Computed values

[the study of adsorption in BEEF-vdW (on RPBE's structures)] Zr2WSi2 (P4/mbm), (201) face: BEEF-vdW error estimate for E_ads(H) = 0.05 eV
[the study of adsorption in BEEF-vdW (on RPBE's structures)] α-Hf, (0001) face, slab: large: BEEF-vdW error estimate for E_ads(H) = 0.07 eV, BEEF-vdW uncertainty in the adsorption energy of OH = 0.25 eV, BEEF-vdW error estimate for the adsorption energy of H relative to that of OH = 0.22 eV
[the study of adsorption in BEEF-vdW (on RPBE's structures)] Pd6BeSb2 (P-62m), (10-10) surface: BEEF-vdW error estimate for E_ads(H) = 0.11 eV, BEEF-vdW error estimate for E_ads(S) = 0.19 eV, spread of the difference between the H* and S* binding energies across the BEEF-vdW ensemble = 0.13 eV
[the study of adsorption in BEEF-vdW (on RPBE's structures)] Co2FeAl (Fm-3m), (110) surface: BEEF-vdW error estimate for E_ads(H) = 0.08 eV, BEEF-vdW error estimate for E_ads(S) = 0.16 eV, spread of the difference between the H* and S* binding energies across the BEEF-vdW ensemble = 0.14 eV
[the study of adsorption in BEEF-vdW (on RPBE's structures)] W2C (Pbcn), (121) face, slab: large: BEEF-vdW error estimate for E_ads(H) = 0.07 eV
[the study of adsorption in BEEF-vdW (on RPBE's structures)] Ti2SiC (P63/mmc), (10-10) surface: BEEF-vdW error estimate for E_ads(H) = 0.07 eV
[the study of adsorption in BEEF-vdW (on RPBE's structures)] epsilon-Cu3Sn (Pmmn), (001) face: BEEF-vdW error estimate for E_ads(H) = 0.12 eV
[the study of adsorption in BEEF-vdW (on RPBE's structures)] LiTi4O8 (Cm), (001) face: BEEF-vdW error estimate for E_ads(H) = 0.21 eV, BEEF-vdW error estimate for E_ads(O) = 0.30 eV, spread of the difference between the H* and O* binding energies across the BEEF-vdW ensemble = 0.16 eV